Calculated properties

LAK on r2SCAN geometries predicts that an O atom (bonded to 1 In, 1 Ga and 2 Zn at 1.89 to 2.42 Å) in low-density a-InGaZnO4 (ρ = 5.53 g/cm³) (non-defective cell, melt-quench realization 1) (remark: such values missed their lab check; a learned potential made the glass) has a ¹⁷O quadrupolar coupling constant C_Q of -2.92 MHz.